Simulation summary

HfO₂ (hafnium oxide) (Pca2₁), point defect In_Hf, charge 0, spin 1/2, about C1 symmetry, nucleus: O with 1 In at 2.07 Å and 2 Hf at 2.08 to 2.14 Å, 2.91 Å from the atom with the most spin; r²SCAN on HSE06 geometries (remark: a lower, rearranged state exists; the electron may be partly the host's own); ¹⁷O quadrupolar coupling constant C_Q -3.14 MHz; local spin population from Voronoi analysis 0.036 electrons
gas-phase dissociative ionization e⁻ + FeCpMe(CO)2 → FeCpMe(CO)⁺ + CO + 2 e⁻; B2GP-PLYP-D3(BJ)//ωB97X-D3(BJ) (remark: not checked against measurements; a ground state's spin is unsure; spin-contaminated); thermochemical reaction threshold ΔE(0 K) 9.64 eV
amorphous form of ZrF₄, reaction Zr* + F* + HBr(g) → ZrBr* + HF(g) at a top Zr atom (originally bonded to 6 F), 1.39 nm² surface cell; rev-vdW-DF2//r²SCAN+rVV10 (remark: not checked against measurements; one site of one small amorphous model); reaction energy of ligand uptake 0.28 eV
interstitial H in amorphous In-Ga-Zn oxide (In:Ga:Zn = 1:2:1), 171-atom sample no. 2; r²SCAN + transition-state theory (remark: a learned potential made the glass; the activation energy is too high, to judge by measurements); base-10 logarithm of the diffusivity prefactor D_0 in cm²/s in the +1 charge state, 100–400 °C -1.9
bond scission of adsorbed Al(CH₂CHCH₂)(CH₃) that gives Al(CH₃)* and CH₂CHCH₂* on the Al-terminated (101̄1) surface of Ni₂Al₃; r²SCAN+rVV10//rev-vdW-DF2 (remark: this method puts whole depositions too far uphill); ΔE_rxn (species adsorbed separately) -0.59 eV
amorphous Ga2O3, Ga atom (with a share of the trapped electrons; neighbours O at 1.90 and 1.95 Å; H at 1.68 Å; nearest metal Ga at 2.47 Å; 1.2 Å from the defect) at an O vacancy with one H 2.4 Å away (charge -1; as H on metal; the missing O was bonded to 4 Ga; the metals nearest to the vacant site are Ga at 1.2 Å, Ga at 1.5 Å, Ga at 3.2 Å, Ga at 3.4 Å and Ga at 3.4 Å); r²SCAN ΔSCF (remark: not checked against measurements; a learned potential made the glass; metals trap two of the electrons; without the cell's charged background, about 0.2 eV higher per unit of positive charge); Ga 2p XPS binding energy shift vs. the mean over Ga atoms in the defect-free film -0.02 eV
hexagonal La2O3 (P-3m1), N on O's site next to Zr on La's site, charge +3, spin 1/2, on the O site with 4 La at a mean 2.39 Å, about C1 symmetry, nucleus: O with 1 Zr at 2.17 Å and 3 La at 2.38 to 2.47 Å, 2.81 Å from the atom with the most spin; hybrid DFT (HSE06); ¹⁷O hyperfine coupling (A_xx + A_yy + A_zz)/3 -6.88 MHz; axial component of the ¹⁷O hyperfine tensor, (A∥ − A_iso)/2 -3.55 MHz; ¹⁷O quadrupolar coupling constant C_Q 1.04 MHz; η 0.23; local spin population from Voronoi analysis 0.020 electrons; PAW-sphere s spin population of the atom 0.001 electrons
the sublimation 1/2 Al2(C7H17N2O)2(Me)4(s) → AlC9H23N2O(g) (C7H17N2O has SMILES CN(C)CC([O-])CN(C)C), molecular crystal, space group P-1, 1 formula unit per primitive cell, hypothetical packing copied from the In analogue, an ordered model of a disordered crystal; r²SCAN+rVV10//rev-vdW-DF2 (remark: the same calculation in rev-vdW-DF2 missed its lab check on differences between like compounds); molar sublimation enthalpy Δ_subH_m(298 K) 135.2 kJ/mol